First-principles data

| Formula | Symmetry | System | Functional | Remark | Result |
|---|---|---|---|---|---|
| CuLi6B4O10 | P1 | neutral Cu-on-B antisite (site 2 of 4), 42-atom cell | PBEsol+DMFT | doubtful: the result may have an error that comes from the set-up or the analysis | maximum PM-phase persistent d-shell moment 0.826 μ_B; highest instantaneous on-site magnetic moment of the d electrons 0.921 μ_B |
| Ni5PdTe8 | F-43m | - | PBEsol+DMFT | - | maximum PM-phase persistent d-shell moment 0.091 μ_B; highest instantaneous on-site magnetic moment of the d electrons 1.016 μ_B; quasiparticle mass renormalisation 1.207 |
| GaMnMoN | P-3m1 | neutral Mn-on-Ga antisite, 32-atom cell | PBEsol+DMFT | - | maximum PM-phase persistent d-shell moment 3.476 μ_B; highest instantaneous on-site magnetic moment of the d electrons 3.646 μ_B |
| Pd3Co | C2/m | - | PBEsol+DMFT | - | maximum PM-phase persistent d-shell moment 1.838 μ_B; highest instantaneous on-site magnetic moment of the d electrons 2.040 μ_B; quasiparticle mass renormalisation 3.254 |
| Ta2CrFe | Pm-3m | - | PBEsol+DMFT | - | maximum PM-phase persistent d-shell moment 0.423 μ_B; highest instantaneous on-site magnetic moment of the d electrons 1.845 μ_B; quasiparticle mass renormalisation 1.381 |
| Ni3Pd3Co | R3m | (11-20)-oriented surface, 3.9 Å film | PBEsol+DMFT | - | maximum PM-phase persistent d-shell moment 1.654 μ_B; highest instantaneous on-site magnetic moment of the d electrons 1.915 μ_B |
| PdCo | P-6m2 | - | PBEsol+DMFT | - | maximum PM-phase persistent d-shell moment 1.767 μ_B; highest instantaneous on-site magnetic moment of the d electrons 1.972 μ_B |
| AlPt3 | I4/mcm | substitutional Pd on the Al site, 1 in 8 | PBEsol+DMFT | - | maximum PM-phase persistent d-shell moment 0.072 μ_B; highest instantaneous on-site magnetic moment of the d electrons 0.765 μ_B |
| Fe2Nb | Fd-3m | substitutional Zn on the Fe site, 1 in 16 | PBEsol+DMFT | - | maximum PM-phase persistent d-shell moment 0.665 μ_B; highest instantaneous on-site magnetic moment of the d electrons 1.909 μ_B |
| Zn2Ni6Pt | C2/m | (100)-oriented surface, 7.6 Å film | PBEsol+DMFT | - | maximum PM-phase persistent d-shell moment 0.720 μ_B; highest instantaneous on-site magnetic moment of the d electrons 1.034 μ_B; quasiparticle mass renormalisation 3.243 |
| InZnRhZr | F-43m | - | PBEsol+DMFT | - | maximum PM-phase persistent d-shell moment 0.040 μ_B; highest instantaneous on-site magnetic moment of the d electrons 1.175 μ_B; quasiparticle mass renormalisation 1.048 |
| GdRuO4 | P21/c | (001) surface, 7.2 Å film | PBEsol+DMFT | not the ground state | maximum PM-phase persistent d-shell moment 0.845 μ_B; highest instantaneous on-site magnetic moment of the d electrons 1.900 μ_B |
| Al3Co4Fe | P4/mmm | (110)-oriented surface, 8.0 Å film | PBEsol+DMFT | - | maximum PM-phase persistent d-shell moment 2.609 μ_B; highest instantaneous on-site magnetic moment of the d electrons 2.812 μ_B |
| CoTi4Zr | P4/mmm | substitutional W on the Zr site, 1 in 4 | PBEsol+DMFT | - | maximum PM-phase persistent d-shell moment 0.289 μ_B; highest instantaneous on-site magnetic moment of the d electrons 1.661 μ_B |
| wolframite-type nickel(II) molybdate | P2/c | - | PBEsol+DMFT | not the ground state | maximum PM-phase persistent d-shell moment 1.813 μ_B; highest instantaneous on-site magnetic moment of the d electrons 1.871 μ_B |
| RuCrMo2N4 | P-3m1 | (10-10)-oriented surface, 7.3 Å film | PBEsol+DMFT | - | maximum PM-phase persistent d-shell moment 1.713 μ_B; highest instantaneous on-site magnetic moment of the d electrons 2.466 μ_B; quasiparticle mass renormalisation 2.142 |
| AlPtCoMn | F-43m | (110)-oriented surface, 8.4 Å film | PBEsol+DMFT | - | maximum PM-phase persistent d-shell moment 3.921 μ_B; highest instantaneous on-site magnetic moment of the d electrons 4.015 μ_B |
| calcium ruthenium trioxide | P6322 | - | PBEsol+DMFT | - | maximum PM-phase persistent d-shell moment 0.818 μ_B; highest instantaneous on-site magnetic moment of the d electrons 1.691 μ_B; quasiparticle mass renormalisation 1.944 |
| CuSr2O2BrI | I4mm | - | PBEsol+DMFT | - | maximum PM-phase persistent d-shell moment 0.822 μ_B; highest instantaneous on-site magnetic moment of the d electrons 0.927 μ_B |
| D019 Co3Mo | P63/mmc | substitutional Hf on the Mo site, 1 in 6 | PBEsol+DMFT | - | maximum PM-phase persistent d-shell moment 0.270 μ_B; highest instantaneous on-site magnetic moment of the d electrons 1.774 μ_B |
| Ir4MnCa2P3 | P-4m2 | - | PBEsol+DMFT | not the ground state | maximum PM-phase persistent d-shell moment 3.344 μ_B; highest instantaneous on-site magnetic moment of the d electrons 3.540 μ_B |
| VHf2S4Se2 | C2/m | - | PBEsol+DMFT | - | maximum PM-phase persistent d-shell moment 1.152 μ_B; highest instantaneous on-site magnetic moment of the d electrons 1.935 μ_B; quasiparticle mass renormalisation 2.378 |
| Pt5Co | Amm2 | neutral O interstitial, 36-atom cell | PBEsol+DMFT | - | maximum PM-phase persistent d-shell moment 1.835 μ_B; highest instantaneous on-site magnetic moment of the d electrons 1.991 μ_B |
| AlCoIrHf | F-43m | neutral vacancy on the Al sublattice, 32-atom cell | PBEsol+DMFT | - | maximum PM-phase persistent d-shell moment 0.593 μ_B; highest instantaneous on-site magnetic moment of the d electrons 1.491 μ_B |